DFT results

methyl-functionalized amorphous SiO$_2$ (model of SiOCH) with 2.8 Si-CH$_3$/nm² and 1.4 OH/nm², SiH4 adsorbed, supercell area of 1.45 nm² | r2SCAN+rVV10 (remark: one patch of a glass that a learned potential made; the slab may have a lower form) | change in the cell's dipole moment on adsorption (positive if its positive end points outward) -0.05 e Å | zero-point correction to the adsorption energy 0.04 eV | harmonic entropy of adsorption (250 °C, 1 bar) -104 J/(mol K)
bare W(110), surface W atom (bonded to 10 W, and to O of the adsorbate; 0.1 Å above the adsorbate-free surface's top heavy atom; one of 2 alike) beside intact adsorbed MeCHO, coverage 0.88 per nm² | RPBE ΔSCF on r2SCAN+rVV10 geometries (remark: its lab check passed, but had no case like this) | core-level W 4f7/2 binding energy (from the Fermi level, calibrated to one measured line) 31.38 eV | core-level W 4f7/2 binding-energy shift (relative to the substrate's own line) -0.01 eV
unmodified copper (100), ordered monolayer of the carboxylic acid C19H38O2 (R-COOH → RCOO* + ½ H2, R = octadecyl), 3.94 × 10¹⁴ molecules/cm², 1 per cell | BEEF-vdW on rev-vdW-DF2 geometries (remark: not checked against measurements) | reaction energy per molecule (from the uncoated surface and the gas, negative if favourable) -1.74 eV | work function of the uncoated surface 4.73 eV
pristine Si(001)(2×1), band of the symmetric N-H stretch of NH2 bonded to Si (one mode per cell) at the reacting site after the step NH3(g) → NH2* + H* (at the two atoms of one dimer (bare Si and bare Si)), simulation cell of 2.4 nm² | DFT (PBEsol) (remark: the product may have lower forms) | harmonic wavenumber 3430 cm-1